Ti2MoRu4Ag (P4/mmm) by rSCAN (remark: doubtful: it includes the strain energy of another functional's geometry) -> enthalpy of formation -0.24 eV/atom